DFT results

At the r2SCAN meta-GGA level, Hf2Pt12AlGa (I4/mmm) shows a density of 18.75 g/cm³, a mean distance to the nearest neighbour of 2.777 Å, a lattice constant a of 5.610 Å, a lattice constant c of 15.73 Å, a mean distance from Ga to its 12 nearest neighbours of 2.785 Å and a mean distance from Al to its 12 nearest neighbours of 2.779 Å.

At the optB88-vdW level, monoclinic HfTiNbTe6 (#8) shows a volume of 30.3 Å³/atom.

According to r2SCAN meta-GGA, a neutral W vacancy (next to 4 Ta, 1 V and 9 W) in TaVW4 (P4/mmm) (24-atom cell) has a mean outward shift of the defect site's first shell of neighbours of -0.026 Å and a largest shift of a host atom of 0.051 Å.

At the r2SCAN meta-GGA level, neutral Ti on the Pd site in hexagonal Ti2Pt3Pd3 (#194) (48-atom cell) shows a density of states within about 0.4 eV of the Fermi level of 0.447 states/eV per atom.

According to r2SCAN+rVV10, a substitutional Cu impurity at the Co site in orthorhombic FeCoPtNi (#47) (25% Cu) has a density of states within about 0.4 eV of the Fermi level of 0.499 states/eV per atom, a spin polarisation near the Fermi level of -43.69 %, a net spin moment of the cell of 22.26 μB and a largest spin moment on one atom of 3.185 μB.

According to MS0, a neutral In-on-Sb antisite (next to 6 In and 2 Sb) in In6AsSb5 (Amm2) (24-atom cell) has a density of states within about 0.4 eV of the Fermi level of 0.377 states/eV per atom.

At the AM05 level, As substituting for Te in HgZnSTe (P63mc) (1 in 8) (remark: doubtful: it includes the strain energy of another functional's geometry) shows a substitution energy of 1.12 eV.

At the DFT (PBEsol) level, triclinic CdGe2O5 (#2) shows a calculated band gap of 1.69 eV.

According to r2SCAN meta-GGA, a substitutional Ca impurity at the Mg site in tetragonal MgRh2Pt (#123) (1 in 8) has a density of states within about 0.4 eV of the Fermi level of 0.777 states/eV per atom.

According to HSE06 hybrid DFT, a substitutional Hf impurity at the Zr site in hexagonal Zr2V3Ir (#194) (25% Hf) has a density of states within about 0.4 eV of the Fermi level of 0.593 states/eV per atom.

At the HSE06 hybrid DFT level, Rh substituting for Co (site 2 of 2) in CaCo2P2 (P3221) (1 in 12) (remark: doubtful: it includes the strain energy of another functional's geometry) shows a substitution energy of -1.14 eV.

According to DFT (PBEsol), monoclinic Pt2Ni2Cu5Al (#5) has a formation energy of -0.21 eV/atom.

According to B1WC, trigonal ordered Mg0.25Hg0.125Zn0.625S (#156) has a calculated widest gap near the Fermi level of 2.130 eV and a calculated gap between filled and empty levels of 2.130 eV.

At the DFT (PBEsol) level, monoclinic ordered Mo0.75W0.25Pt2 (#12) shows a density of states within about 0.4 eV of the Fermi level of 0.562 states/eV per atom and an energy of mixing from WPt2 and MoPt2 in the Immm structure of -1.082 meV/atom.

According to r2SCAN meta-GGA, the (110) facet of tetragonal Ca2YZn3 (#123) (7.6 Å film) has a work function of 3.30 eV.

At the r2SCAN meta-GGA level, the (100) facet of tetragonal ordered GaAs0.8Sb0.2 (#82) (9.1 Å film) shows a surface energy of 0.97 J/m2.

At the r2SCAN meta-GGA level, tetragonal LaCr2P2 (#139) (remark: doubtful) shows a volume of 17.8 Å³/atom.

According to r2SCAN+rVV10, hexagonal Y2Co3Ge (#194) has a density of states within about 0.4 eV of the Fermi level of 1.115 states/eV per atom.

According to DFT (PBEsol), a substitutional Pd impurity at the Cu site in chalcopyrite CuAlSe2 (#122) (1 in 16) has a substitution energy of 0.92 eV.

According to DFT (PBEsol), orthorhombic RuIr (#51) has a density of states within about 0.2 eV of the Fermi level of 0.897 states/eV per atom and a mean Fermi velocity of 5.019 10⁵ m/s.

At the PBEsol+DMFT level, a substitutional Co impurity at the As site in tetragonal Cu3AsSe4 (#121) (1 in 4) shows a largest lasting moment of a d shell in the paramagnet of 1.135 μB and a largest instantaneous moment of a d shell of 1.828 μB.

At the HSE06 hybrid DFT level, Ga substituting for Zn (site 3 of 3) in Ba2PdZn4Ge3 (C222) (1 in 12) shows a density of states within about 0.4 eV of the Fermi level of 0.228 states/eV per atom.

According to HISS, the (11-20) facet of rhombohedral CdAlSbS (#160) (6.4 Å film) has an electron affinity of 3.95 eV.

According to DFT (PBEsol), a substitutional Al impurity at the Ga site in triclinic Ca3Ag3Ga (#2) (1 in 4) has a lattice constant a of 4.375 Å, a lattice constant b of 5.919 Å, a lattice constant c of 14.33 Å, a mean distance from the doped site to its 4 nearest neighbours of 2.621 Å and a change in volume per atom of 0.267 %.